Simulation summary

Compound	Space group	Functional	Remark	Result
Fe₁₂O₃₀PV₅	C2, monoclinic	r2SCAN+U	-	average AM spin splitting 0.031 eV; energy gain of the most stable altermagnetic configuration over the lowest non-altermagnetic one 12.2 meV per magnetic atom
CaCu₅O₆	P4₂/mmc, tetragonal	r2SCAN+U	not an altermagnet	average AM spin splitting 0.000 eV; max. AM spin splitting 0.00 eV; current spin polarization along the optimal direction 0.00 %